First-principles data

Compound	Space group	System	Theory	Hole mass (harmonic mean over directions) [m_e]
LaTaO₄	P4̄m2	in the unit cell of YTaO₄	GGA-PBEsol	1.099
ordered Ga₀.₂₅Al₀.₇₅N	Cm	-	DFT-LDA	0.680